At the ωB97M-V//ωB97X-D3(BJ) level, the gas-phase dissociative ionization e⁻ + Ta(NEt)I3 → Ta(NEt)I2⁺ + I + 2 e⁻ (remark: not checked against measurements) shows an E_th (thermochemical, 0 K) of 10.87 eV.
According to DFT-r2SCAN, CoSi2 in Fm-3m (cubic fluorite, compressed along [111] with the remaining strain components free to relax) has a compressive Cauchy stress at a compressive strain of 0.8% of 2.17 GPa, a compressive Cauchy stress at a compressive strain of 2% of 5.61 GPa, a compressive Cauchy stress at a compressive strain of 4% of 11.9 GPa and a compressive Cauchy stress at a compressive strain of 6% of 18.8 GPa.
According to scalar-relativistic r2SCAN, a single gas-phase pair of neutral Kr and Os atoms (μ < 0 if Os is δ−, lowest-energy electronic solution found) has a dipole moment at R = 0.35 Å of -2.49 D, a dipole moment at R = 0.4 Å of -1.46 D, a dipole moment at R = 0.45 Å of -1.01 D, a dipole moment at R = 0.5 Å of -3.04 D, a dipole moment at R = 0.6 Å of -2.37 D and a dipole moment at R = 0.7 Å of -1.91 D.
According to r2SCAN+rVV10, the reaction O-[C3H7Cl2Si]* + Hf(NMe2)4 → O-Hf(NMe2)3* + [C3H7Cl2Si]NMe2* (Hf(NMe2)4 = tetrakis(dimethylamido)hafnium) at a full inhibitor layer of trichloro(propyl)silane (bound by Si(nPr)Cl3 + H* → SiC3H7Cl2* + HCl; 2.5 per nm²) on a-HfO2 with an OH site density of 6.7 sites/nm² (A = 1.19 nm² per cell) (remark: one patch of a glass that a learned potential made) has a transition-state Bader charge of the reacting O atom of -1.34 e, a transition-state Bader charge of the reacting Si atom of 2.91 e, a transition-state Bader charge of the reacting Hf atom of 2.49 e and a transition-state Bader charge of the reacting N atom of -1.48 e.
According to PBEsol + Landauer transport, S-decorated asymmetric Σ75 (3 -4 0)/(2 -11 10) GB (52.2°) in fcc Rh (energetically lowest configuration sampled, 3.69 solute atoms per square nanometre) (remark: the same calculation in r2SCAN missed its lab check on pure metals' clean boundaries) has an impurity-induced excess boundary resistance (resistance × area) of 0.111 fΩ m², a resistance-area product of 0.534 fΩ m², a mean reflection coefficient for electrons arriving from the (3 -4 0) grain of 55.5 %, a mean reflection coefficient for electrons arriving from the (2 -11 10) grain of 55.0 % and an area-normalized Landauer conductance of 1.035 ×10¹⁵ S/m².
According to PBEsol ΔSCF on r2SCAN geometries, V_As in GaAs (charge +1, atom: Ga with 3 As at 2.50 to 2.60 Å and 1 Ga at 3.01 Å, 2.0 Å from the defect) (remark: such values missed their lab check, which had only other elements; one k-point can split like atoms by about 0.3 eV; less sure, as charge may have moved towards the hole) has a Ga 2p core-level shift relative to the perfect crystal of 0.00 eV.
According to DFT (LDA), monoclinic (P21/c) HfO2 with Si on 6.25% of the cation sites (clamped to the polar phase's (111) plane at 0% biaxial strain, in its own lowest orientation, one quasi-random Hf30Si2O64 cell) (remark: not checked against measurements; the monoclinic phase is strongly distorted) has a total energy relative to the ferroelectric orthorhombic (Pca2_1) film of 22.2 meV per formula unit.
According to binary-encounter-Bethe (BEB) theory on Hartree-Fock orbitals with an ωB97M-V threshold, gaseous CF2=CFCH=CH2 (name: 1,1,2-trifluoro-1,3-butadiene) (remark: not checked against measurements) has a k_ion (Maxwellian electrons, k_BT = 2 eV) of 2.1e-16 m³/s, a k_ion (Maxwellian electrons, k_BT = 3 eV) of 1.5e-15 m³/s, a k_ion (Maxwellian electrons, k_BT = 5 eV) of 9.4e-15 m³/s and a k_ion (Maxwellian electrons, k_BT = 10 eV) of 5.3e-14 m³/s.
At the r2SCAN + transition-state theory with a kT/h prefactor level, a silicon dangling bond with two O back-bonds and one Si back-bond near the SiO2/Si(001) interface (model no. 2) (0.9 Å into the amorphous SiO2 from interface 1, total charge -1, reaction: Si-H + H in a bond of the channel → bare Si + H2) (remark: one path at one site in one model; the bonds that change differ from those named; an end point may not be fully relaxed; the same calculation in HSE06 missed its lab check) shows a decadic logarithm of the forward rate constant in 1/s, corrected for zero-point energy, at 125 °C of -0.2, a decadic logarithm of the forward rate constant in 1/s, corrected for zero-point energy, at 400 °C of 5.4, a base-10 logarithm of the reverse rate constant (s⁻¹) including zero-point energy at 125 °C of 10.7 and a base-10 logarithm of the reverse rate constant (s⁻¹) including zero-point energy at 400 °C of 11.9.
According to LAK on r2SCAN geometries, an O atom (of a hydroxyl; neighbours Ga at 1.92 Å (which has 4 O), Ga at 1.93 Å (5 O); H at 0.968 Å; 0.97 Å from the defect) at interstitial H (charge +1; as a hydroxyl; nearest metals Ga at 2.5 Å, Ga at 2.6 Å, Ga at 2.9 Å, Ga at 3.0 Å and Ga at 3.3 Å) in amorphous Ga2O3 (remark: such values missed their lab check; a learned potential made the glass; the sign means little, as η is near 1) has a C_Q(¹⁷O) of -7.27 MHz and a quadrupolar asymmetry parameter η_Q of 0.99.
At the DD-PBE0 on HSE06 geometries level, the N_i–Al_Ga center in GaN (q = 0, S = 1/2, approximately C1 symmetry) shows a summed spin population Σρ(Al) of 0.01 electrons, a summed spin population Σρ(Ga) of 0.06 electrons and a summed spin population Σρ(N) of 0.93 electrons.
At the transition-state theory on r2SCAN+rVV10 level, the reaction HfCp(OMe)3 → C8H13HfO3* + H* (by C-H scission; HfCp(OMe)3 = (cyclopentadienyl)trimethoxohafnium) at a full inhibitor layer of bis(dimethylamino)dimethylsilane (bound by SiMe2(NMe2)2 → SiC4H12N* + C2H6N*; 1.3 per nm²) on bare W(110) (1.48 nm² cell, gas at 10 Pa) (remark: not checked against measurements; assumes that the H is carried off; with estimated vibrations) shows a log10 of the net rate per site in s⁻¹ at 150 °C, ignoring competing reactions of -13.8, a log10 of the net rate per site in s⁻¹ at 250 °C, ignoring competing reactions of -12.6 and a log10 of the net rate per site in s⁻¹ at 350 °C, ignoring competing reactions of -11.7.
According to TASK on r2SCAN geometries, In2O3 (Ia-3) with Al on 6.25% of the In sites (1.9×10²¹ cm⁻³) (periodic array of neutral dopants, site beside 6 O, at the undoped r2SCAN lattice, site symmetry -3, no spin-orbit coupling) (remark: not checked against measurements; another form is close in energy, and other methods may prefer it) has a conduction band velocity normalized to the undoped band's at the level one electron per dopant would reach (corrected for the dopant array's band folding) of 0.97, an unfolded CB spectral weight at E_F assuming 1 e⁻ per dopant of 97 %, a fraction of conduction-band weight on aluminum at the level one electron per dopant would fill to of 0.6 % and a site-projected conduction-band weight (replaced atom, before doping, at the level reached with one electron per dopant) of 3.4 %.
At the rev-vdW-DF2 level, Rh_5/α-Al2O3(0001) (fluorinated surface, 15.3 bridging F nm⁻²) (not reacted with the substrate) (remark: the same calculation in r2SCAN+rVV10 missed its lab check; the flat form isn't level) shows an energy of the heaped or upright form less the flat-lying form of -1.12 eV.
At the r2SCAN+rVV10 level, the reaction Si-O + H2 → Si-H + H-O of one molecule with one Si-O bond in amorphous SiOCN with 11% H (modelled as Si40O40N18C10H14) (at one 1.63 Å bond picked as typical, with the attacked Si bonded to 3 O and 1 C, and the leaving O to 2 Si at an angle of 160° to the bond) (remark: barely checked against measurements; the glass is a bond-switching model; probably about 0.2 eV too low, to judge by coupled cluster on molecules) shows an energy of the transition state with respect to the separated reactants (free molecule and glass) of 2.86 eV and a ΔE‡ relative to the molecule's lowest minimum beside the bond of 2.65 eV.
According to a mean-field microkinetic model on r2SCAN+rVV10//rev-vdW-DF2 (worse than guessing on published processes), thermal ALD growth of molybdenum on the Mo(111) surface from sequential pulses of Mo((CH3)3CN)2(N(CH3)2)2 and then H2 (doses: 10 Pa for 2 s then 100 Pa for 10 s, with 5 s purges) (remark: this model missed its lab check; the model has no sink for the precursor's carbon, so any that stays limits growth; no growth of Mo, with solid MoC favoured; that may be false, as this functional puts deposition too far uphill) has a net Mo growth per cycle at 100 °C of 0.00 atoms/nm², a net Mo growth per cycle at 300 °C of 0.00 atoms/nm² and a net Mo growth per cycle at 400 °C of 0.00 atoms/nm².
According to DFT-r2SCAN, the C11b MoSi2 grain boundary (asymmetric, 88°, planes (9 2 -1)/(-4 3 -19)) has a r_max of the interstitial voids (to the nearest nucleus) of 2.30 Å.
According to ωB97X-D3(BJ), the gas-phase TS connecting the reactants Si(OCH3)3(CH2CH2CH3) and HOSiH2OSiH2OH with the products Si(OCH3)2(CH2CH2CH3)(OSiH2OSiH2OH) and CH3OH (singlet path; second reactant: a molecular model of a pair of neighbouring silanols; surface modeled: silica) has a r_H–O (forming bond) of 1.13 Å and a Mayer bond order of the forming H-O bond of 0.57.
According to DFT-HSE06, a missing O atom near the interface of SiO2 with 4H-SiC(11-20) (1.7 Å into the amorphous SiO2 from interface 2, at a site bonded to 2 Si, Fermi level at the VBM of 4H-SiC, against O2 molecules) (remark: one site in one model; the carrier is trapped on other atoms nearby; the defect moves or rebonds away from this site; not checked against measurements) has a ΔE_f, charge state -2 of 12.71 eV.
At the ωB97M-V//ωB97X-D3(BJ) level, the gas-phase dissociation PdCp → Pd + Cp (remark: not checked against measurements; a structure keeps a stray imaginary mode) shows a bond dissociation energy at 0 K of 1.72 eV.
According to PBE0-D3(BJ)/SMD//B3LYP-D4 with no outer waters, the conversion of aqueous [Ni(H2O)6]²⁺ to [Ni(C7H5O2)(H2O)5]⁺ by uptake of C7H5O2⁻ and loss of H2O (ligand, in any protonation state: benzoate) (remark: the same calculation in ωB97M-V/SMD missed its lab check; the method's mean absolute error on like measurements is 8.8 log units) has a log K for binding at 25 °C of 8.5.
According to RPBE ΔSCF on r2SCAN+rVV10 geometries, a C atom (in C5MoO5; bonded to O and Mo, and to 3 Co of the surface; one of 2 alike) of reacted Mo(CO)6 (split into C5MoO5 (on Co) and CO (on Co)) on clean Co(0001) (surface concentration Γ = 1.19 nm⁻²) (remark: its lab check passed, but had no case like this; other products may be lower) has a C 1s core-level binding energy relative to E_F (calibrated against one experimental peak) of 285.13 eV.
According to scalar-relativistic r2SCAN, a single gas-phase pair of neutral P and Zr atoms (lowest electronic state identified) has a highest occupied molecular orbital energy at a separation of 0.2 Å of -2.71 eV, a highest occupied molecular orbital energy at a separation of 0.25 Å of -2.68 eV, a highest occupied molecular orbital energy at a separation of 0.3 Å of -2.61 eV, a highest occupied molecular orbital energy at a separation of 0.35 Å of -2.61 eV, a highest occupied molecular orbital energy at a separation of 0.4 Å of -2.67 eV and a highest occupied molecular orbital energy at a separation of 0.45 Å of -3.98 eV.
At the ωB97M-V//ωB97X-D3(BJ) level, dissociative electron attachment to gas-phase V(NH2)2 forming NH2⁻ and V(NH2) (remark: not checked against measurements) shows an E_th (thermochemical, 0 K) of 3.06 eV.